DFT (PBEsol) gives Pb2GaSbO6 (P4/mmm, no. 123) a ΔE_f of -1.39 eV per atom.
DFT (PBEsol) gives LaBiAl2O6 (I-42m, no. 121) (uniaxially strained by -1.5% along [001], zero transverse strain) a total energy per atom referenced to zero strain of 2.864 meV atom⁻¹ and a uniaxial stress (+ tensile, − compressive) of -5.303 GPa.
DFT (LDA) gives Pb3Se2Te (C2/m, no. 12) (ordered C2/m structure) (remark: doubtful: it includes the strain energy of another functional's geometry) an energy relative to the C2/c ordering of -4.193 meV atom⁻¹.
DFT (r2SCAN) predicts that Cs2LiSbI6 (Fm-3m, no. 225) has a lattice parameter along the a axis of 12.01 Å, a density ρ of 4.432 g/cm3 and an average nearest-neighbor distance of 3.244 Å.